Simulation summary

When Na_{Al} in corundum (alumina) (overall spin moment 2 μB when the defect charge is 0, 1 μB when it is -1) is calculated with hybrid DFT (HSE06), the ΔQ in the one-dimensional configuration coordinate diagram (0/-1) is 1.51 amu^½ Å and the ΔR_max between charge states 0 and -1 is 0.13 Å.
When an In atom (bonded to 6 O; 3.87 Å from the defect) at an O vacancy with one H 4.1 Å away (charge +1; as H on metal; the missing O was bonded to 4 In; the metals nearest to the vacant site are In at 2.2 Å, In at 2.3 Å, In at 2.5 Å, In at 2.7 Å and Zn at 2.9 Å) in In-Zn-O in the amorphous phase (In:Zn at. ratio 5:1) is calculated with HSE06 on r²SCAN geometries (remark: such values missed their lab check, which had only other elements; a learned potential made the glass; the sign means little, as η is near 1), the ¹¹⁵In NQCC (C_Q) is -231 MHz.
We ran HSE06 on r²SCAN geometries on an O atom (bonded to 3 Ga; 2.95 Å from the defect) at an O vacancy (charge 0; the missing O was bonded to 3 Ga; nearest metals Ga at 1.4 Å, Ga at 1.8 Å, Ga at 2.2 Å, Ga at 3.4 Å and Ga at 3.4 Å) in In-Ga-O in the amorphous phase (In:Ga at. ratio 1:5) (remark: such values missed their lab check; a learned potential made the glass) and found that its ¹⁷O QCC (C_Q) is 4.81 MHz.
We ran PBE0-D3(BJ)/SMD//B3LYP-D4 on the aqueous cleavage of the Si-N bond of SiCl(OH)2-NHSiH3 (a cluster model of nitride with leftover Cl) by HF with HCl (associative mechanism, 3 additional explicit waters, preformed etchant complex at 1 mol/L) (remark: this method missed its lab check) and found that its Gibbs free energy of the reactant complex relative to the separated reactants at 25 °C is 13.4 kJ mol⁻¹, its activation free energy from the separated reactants to the first transition state (Si–F bond formation) at 25 °C is 43.8 kJ mol⁻¹, its G(adduct intermediate) − G(separated reactants) at 25 °C is -20.9 kJ mol⁻¹, its G_rel(TS2) at 25 °C (Si–N bond rupture, isolated reactants = 0) is 3.7 kJ mol⁻¹ and its Gibbs energy ΔG of the post-reactive complex relative to the reactants at infinite separation (25 °C) is -65.2 kJ mol⁻¹.
We ran ωB97M-V/SMD//B3LYP-D4 on Si-Si scission by F⁻(aq) (Si model cluster: Si(SiH3)F2-SiH3) (4 extra explicit H2O, [etchant] = 1 M, associative pathway) (remark: this method missed its lab check; no saddle was found, so a constrained structure stands in for it) and found that its activation free energy from the separated reactants to the first transition state (Si–F bond formation) at 25 °C is 23.8 kJ mol⁻¹ and its free energy of the Si–Si cleavage transition state TS2 at 25 °C relative to the reactants at infinite separation is 41.8 kJ mol⁻¹.
We ran DFT-PBEsol on single layer SnSiS2 of SnS type (upper: Si and S, lower: Sn and S) (polar input structure, geometry optimized) (remark: not checked against measurements; the polarization's branch is taken from another method; another form is lower than the polar one) and found that its in-plane component of the 2D polarization is 468 pC/m and its effective charge per metal atom averaged over the polar displacement is 4.4 e.
We ran r²SCAN+rVV10 on Bi on P's site in In4AsP3 (space group P-43m) (an ordered alloy) and found that its Q_Bader(Bi), q = 0 is -0.53 e.
We ran r²SCAN ΔSCF on r²SCAN+rVV10 geometries on an In atom (in C2H6In; bonded to 2 C, and to 2 O of the surface) of the adsorbed product of the step O-H* + InMe3 → O-InMe2* + CH4 on TiN(111) with a mixed O/OH termination (O:OH = 2:1) filling all sites of the next N layer (adsorbate coverage of 1.08 per nm²) (remark: its lab check passed, but had no case like this; an idealized termination; its calibration, in a metal, may not carry over; the product may have lower forms) and found that its In 3d5/2 core-level binding energy (CLBE, Fermi-level reference, aligned to one measured peak) is 445.23 eV.
When the first transition state in the aqueous cleavage of the Si-O bond of Si(OSiH3)(OH)2-OH (a cluster model of SiO2) by water (helped by H3PO4) (3 further explicit waters, etchant at 1 mol/L, associative path; at this point: Si-O forms and H transfer) is calculated with ωB97M-V/SMD//B3LYP-D4, the Wiberg index of the scissile Si–O bond to the leaving group is 0.50, the intrinsic atomic orbital (IAO) charge on the Si center is 1.90 e, the leaving-oxygen IAO charge is -0.78 e and the Wiberg bond index of the forming Si–O bond is 0.34.
When isolated Zr atom on substrate-free 1T-PtSe2 single layer with a cross-layer Se vacancy pair on nearest-neighbour top and bottom sites is calculated with rev-vdW-DF2 on r²SCAN+rVV10 geometries (remark: the same calculation in r2SCAN+rVV10 missed its lab check; may not be converged), the transition-state energy for penetration relative to the free atom is -6.93 eV and the transition-state energy of through-layer migration, adatom on the pristine layer as reference is -2.87 eV.
When the reaction of ZrF3-NH2 (a model cluster for the oxidized zirconium nitride surface) with H2O2 in water that breaks the Zr–N bond without O–O cleavage (3 additional explicit water molecules, 1 M etchant, pathway in which the metal first binds the incoming group) is calculated with ωB97M-V/SMD//B3LYP-D4 (remark: this method missed its lab check; the metal has fewer neighbors than in many solids, so may react far more easily than its film; the metal may hold too few waters; ωB97M-V's barriers on metals are below measured ones), the Gibbs free energy barrier at 25 °C (largest rise from the reactants or any preceding minimum) is 47.4 kJ mol⁻¹ and the log10(k_Eyring/s⁻¹) per bond at 25 °C with 1 mol/L etchant is 4.5.
When 4H-SiC (P63mc) with Mn on 2.78% of the Si sites (1.3×10²¹ cm⁻³) (periodic array of neutral dopants, site beside 4 C (quasi-cubic), at the undoped r2SCAN lattice, site symmetry 3m, no spin-orbit coupling) is calculated with HSE06 on r²SCAN geometries (remark: not checked against measurements; another form is close in energy, and other methods may prefer it), the computed average energy of the third-lowest majority-channel gap-state band above the VB edge is 2.09 eV, the computed bottom of the third-lowest majority-spin impurity band in the gap (above the valence band edge) is 2.06 eV, the computed top of the third-lowest majority-spin impurity band in the gap (above the valence band edge) is 2.21 eV, the third-lowest in-gap impurity band occupancy, majority channel is 0.0 %, the share on Mn of the third-lowest majority-spin impurity band in the gap is 48 % and the share on Mn's neighbors of the third-lowest majority-spin impurity band in the gap is 25 %.
We ran RPBE//r²SCAN+rVV10 on the removal of one surface atom as Ta(g) on initially clean (100) surface of cubic TaN after 7.8 N per nm² were each replaced by 3 F (A = 0.77 nm² per surface cell) (remark: not checked against measurements; a rebuilt layer, which a real surface needn't reach; an upper bound; r2SCAN+rVV10's magnetism here may be an artefact; the slab may be too thin; the starting surface has a lower form) and found that its energy required for removal at the least strongly held site found, any ligands being taken from the surface is 9.34 eV.
When CH3C(CH3)C(CH3)CH3/RuAl(110) with mixed Al/Ru termination is calculated with detailed balance with unit sticking on r²SCAN+rVV10//rev-vdW-DF2 (remark: the same calculation in rev-vdW-DF2 missed its lab check on binding energies; the slab's lower magnetic state isn't used), the log₁₀ of the desorption rate coefficient in s⁻¹ at 200 °C is 4.7, the log₁₀ of the desorption rate coefficient in s⁻¹ at 300 °C is 7.1 and the log₁₀ of the desorption rate coefficient in s⁻¹ at 400 °C is 8.9.
We ran binary-encounter-Bethe (BEB) theory on Hartree-Fock orbitals with an ωB97M-V threshold on gaseous SbH2I (name: dihydridoiodoantimony) (remark: this method missed its lab check) and found that its peak total electron-impact ionisation cross-section is 11.0 Å².
We ran LAK on r²SCAN geometries on crystalline BAs (F-43m) containing 6.25 C_B impurities per hundred B sites (2.3×10²¹ cm⁻³) (periodically doped with neutral impurities, r2SCAN cell parameters from before doping, excluding SOC) (remark: not checked against measurements) and found that its EV(doped) − EV(undoped) with the host cores aligned is -0.129 eV, its Bloch character retained by the valence band edge is 98 %, its C contribution to the valence band maximum is 2.9 %, its conduction-band shift ΔEc relative to the undoped crystal, aligned at the host cores is -0.233 eV, its band-unfolding weight of the CBM state is 84 % and its C contribution to the conduction band minimum is 10 %.
We ran rev-vdW-DF2 on OH on Si-terminated PtSi(011) (cell axes b < a < c) pre-covered with 7.6 O/nm² (lateral cell area: 1.58 nm²) (remark: the surface itself rearranges; the layer rearranges into a lower form than its reference; may include a further rebuilding of the surface) and found that its net atoms-in-molecules (AIM) charge of the adsorbate is -0.78 e, its change in surface work function after adsorption is 0.07 eV and its maximum harmonic vibrational wavenumber of the adsorbate is 3431 cm^-1.
We ran harmonic transition-state theory on RPBE//rev-vdW-DF2 on ScBr2* + H* ⟶ ScBr* + HBr* on the mixed Sc-Si termination of ScSi(010) with axes c < a < b (remark: no saddle, and the path may rise further) and found that its log10 of the site-normalized forward rate constant in s⁻¹ at unit coverages, 200 °C is -21.7, its log10 of the site-normalized forward rate constant in s⁻¹ at unit coverages, 300 °C is -15.4 and its log10 of the site-normalized forward rate constant in s⁻¹ at unit coverages, 400 °C is -10.9.
When Si_{Hf}-H_{i} in monoclinic hafnium oxide (space group P21/c) (overall spin moment 0 μB when the defect charge is +1, 1 μB when it is 0) is calculated with HISS (remark: one charge is never the lowest (negative U); one vibration describes it poorly; the host also self-traps holes; such values missed their lab check), the emission FWHM at 0 K for hole capture in charge state 0 is 0.51 eV.
When Bi on the Al site in Al7BN8 (space group Cm) (atomically ordered alloy, substitution at the 4b Wyckoff site, 4 neighbouring N atoms, average site–N distance 1.88 Å) is calculated with DFT (r2SCAN), the Bi site-projected magnetic moment inside the PAW augmentation sphere, defect charge -1 is 0.23 Bohr magnetons.
When the reaction Nb-O + H2S → Nb-SH + H-O of one molecule with one Nb-O bond in non-crystalline Nb2O5 (a single typical 2.01 Å bond between the attacked Nb (bound to 5 O) and the leaving O (bound to 2 Nb, bond angle 141°)) is calculated with transition-state theory on r²SCAN+rVV10 (remark: not checked against measurements; a learned potential made the glass; other bonds change too; may be several orders of magnitude too high; the search is unsure in glasses with a metal; the attacked bond doesn't fully break; no tunnelling or back reaction), the log10 per-bond rate (s⁻¹, equilibrated with 1 bar of gas, 25 °C) is -12.2.
We ran rev-vdW-DF2 on the band of the Si-H stretch of SiH bonded to Ge and two Si (one mode per cell) at the reacting site after the step BH3(g) → BH2* + H* (at two bonded surface atoms (bare Ge and bare Ge)) on otherwise H-passivated (110) surface of Si (A_cell = 1.3 nm²) (remark: not checked against measurements; the product may have lower forms) and found that its surface-normal component of the infrared intensity per cell is 7.3 km/mol.
When a neutral N atom on As's site in InAs(110) clean surface (lateral cell area of 1.57 nm²) is calculated with ωB97M-V//r²SCAN+rVV10 (remark: r2SCAN+rVV10 missed its lab check), the segregation energy from the 6th layer to the outermost layer, negative when segregation is favoured is 0.04 eV, the segregation energy from the sixth atomic layer to the second atomic layer, negative if favourable is -0.24 eV, the E_seg (layer 6 → layer 3), negative if favorable is 0.11 eV and the E(layer 4) − E(layer 6) is -0.03 eV.
When As on Ge's site next to Sn on Ge's site in diamond-cubic Ge (space group Fd-3m) (at the measured lattice, charge +1, atom: As with 3 Ge at 2.48 Å and 1 Sn at 2.63 Å, part of the defect) is calculated with DFT (r2SCAN), the As Bader charge q (ground state) is -0.49 e.